[r²SCAN+rVV10] AbbA BccB-stacked GaSe-type In2SSe bilayer, upper layer S-In-In-Se and lower layer Se-In-In-S from the bottom, stacking listed bottom to top, anions in uppercase (remark: not checked against measurements): theoretical band gap = 1.69 eV
[HSE06 on r²SCAN+rVV10 geometries] Sr/Si co-substituted wurtzite GaN with cation-site fractions of 8.33% Sr and 8.33% Si, 0 GPa, one Ga40Sr4Si4N48 quasirandom supercell, lowest of the unconstrained ferroelectric switching paths found, 48 formula units: theoretical band gap (at the transition state) = 2.54 eV
[HSE06] polar orthorhombic (Pca21) ZrO2 with La on 3.12% of the cation sites, Sc on 3.12% of the cation sites and compensating vacancies on 1.56% of the O sites, stress-free, one quasi-random Zr30LaScO63 cell (remark: not checked against measurements): theoretical band gap (counting any defect levels) = 4.92 eV
[HSE06 on r²SCAN+rVV10 geometries] layered hexagonal (held flat) Al0.67Sc0.33N with Y on 16.7% of the cation sites, clamped to the wurtzite phase's (0001) plane at +1% biaxial strain, one quasi-random Al24Sc16Y8N48 cell (remark: this method missed its lab check): theoretical band gap (counting any defect levels) = 2.03 eV
[HSE06 on r²SCAN+rVV10 geometries] rock salt ZnO with Li on 8.33% of the cation sites and Y on 8.33% of the cation sites, stress-free, one quasi-random Zn40Li4Y4O48 cell (remark: this method missed its lab check): theoretical band gap (counting any defect levels) = 3.19 eV
[r²SCAN+rVV10] antipolar orthorhombic (Pbca) ZrO2 with Sc on 12.5% of the cation sites and Mo on 6.25% of the cation sites, stress-free, one quasi-random Zr26Sc4Mo2O64 cell (remark: not checked against measurements): theoretical band gap (counting any defect levels) = 2.10 eV
[HSE06 on r²SCAN+rVV10 geometries] Mg/Si co-substituted wurtzite Al0.67Sc0.33N with cation-site fractions of 2.08% Mg and 2.08% Si, 0 GPa, one Al30Sc16SiMgN48 quasirandom supercell, spatially uniform +P to −P switching through P6_3/mmc: theoretical band gap (at the transition state) = 2.99 eV
[r²SCAN+rVV10] the 180° domain wall on (11-20) in R3c LiNbO3, the Y wall, at -3% biaxial strain across the polar axis (remark: not checked against measurements): theoretical band gap (of a single domain, on the supercell's k-mesh) = 4.00 eV, theoretical band gap (with the walls, on the supercell's k-mesh) = 3.54 eV, VBM energy measured from the VBM of a single domain = 0.08 eV, conduction band edge relative to a single domain's = -0.38 eV